| formula | space group | system | method | result |
|---|---|---|---|---|
| B2HfNb | Amm2, #38 | - | the bands' velocities (r2SCAN, with PBEsol's spin-orbit correction) | plasma energy in r2SCAN, with any correction for spin-orbit coupling 4.86 eV |
| Ga2Se5 | I4/m | - | HSE06 with spin-orbit coupling | excess of the least direct gap over the band gap by HSE06 with spin-orbit coupling 0.05 eV; narrowing of HSE06's band gap by spin-orbit coupling 0.03 eV |
| CaPb3Se4 | Cmmm, #65 | - | HSE06 hybrid DFT | calculated least direct gap 1.00 eV; calculated band gap with spin-orbit coupling 0.24 eV |
| CaMnTe2 | P-4m2, #115 | - | r2SCAN meta-GGA | shear modulus 5 GPa; Young's modulus 15 GPa |
| V2WO6 | P42/mnm | (110) surface | r2SCAN meta-GGA | surface energy 0.86 J/m² |
| CdAlAsSe | R3m | - | HSE06, on the structure from r2SCAN+rVV10, of the electrons alone, at long wavelengths | birefringence in HSE06 0.060; refractive index in HSE06 2.682 |
| Lu3AlO6 | R-3 | - | G₀W₀@r2SCAN | complexity factor of the holes by G0W0 4.6; hole mass by G0W0, in the lightest direction 2.41 mₑ; hole mass by G0W0, in the heaviest direction 2.86 mₑ; assured complexity factor of the holes by G0W0 4.6; assured density-of-states mass of the holes by G0W0 6.37 mₑ |
| Ag2Au8In | C2/m, #12 | - | r2SCAN meta-GGA | density 15.38 g/cm³; energy above competing phases 32 meV/atom; cohesive energy 3.29 eV/atom; states at Fermi level 0.27 per eV per atom |
| Au3Ta | I4/mmm, #139 | - | r2SCAN meta-GGA | bulk modulus 200 GPa |
| SSe2TeZn4 | I-42m, #121 | - | a thermal average over PBEsol's bands (fitted to HSE06's) | electrons' conductivity mass on HSE06's bands 0.151 mₑ |
| Ag3Ga8Mg3 | Immm, #71 | - | phonons alone in r2SCAN, at 300 K | mean free path of electrons at 300 K 10.9 nm |
| Ga3Ge | Fm-3m, #225 | - | r2SCAN meta-GGA | spin polarisation of the current, negative for the minority spin 0.00 %; lowest plasma frequency of any direction 11.92 eV; highest plasma frequency of any direction 11.92 eV; resistivity times mean free path 5.7 10⁻¹⁶ Ω m²; resistivity times mean free path, along the best axis 5.7 10⁻¹⁶ Ω m²; resistivity times mean free path, along the worst axis 5.7 10⁻¹⁶ Ω m² |
| MoPd8 | I4/mmm, #139 | - | r2SCAN meta-GGA | resistivity at 300 K of a square wire 8 nm wide in r2SCAN, with any correction for spin-orbit coupling 30.2 μΩ cm; Drude lifetime of the electrons at 300 K in r2SCAN, with any correction for spin-orbit coupling 17.8 fs; phonon-limited resistivity at 77 K by Ziman's formula in r2SCAN, with any correction for spin-orbit coupling 2.87 μΩ cm; plasma energy in r2SCAN, with any correction for spin-orbit coupling 3.99 eV; rise of the phonon-limited resistivity with temperature at 300 K in r2SCAN, with any correction for spin-orbit coupling 0.357 % per K; ratio of the highest to the lowest resistivity by direction 1.12 |
| AsTe | Fm-3m | - | r2SCAN meta-GGA | volume 25.7 Å³ per atom |
| platinum cobaltate | R-3m, #166 | - | r2SCAN meta-GGA | mean ε2 of the transitions between bands from 800 to 2500 nm 9.9; mean absorption of a small sphere in water from 700 to 1350 nm 7.1 μm² per μm³; mean absorption of a small sphere in water from 400 to 700 nm 16.5 μm² per μm³ |
| Y4Zr3O12 | P-1 | - | r2SCAN meta-GGA | lattice thermal conductivity in its best direction at 600 K by the Boltzmann equation in r2SCAN 3.95 W/(m K) |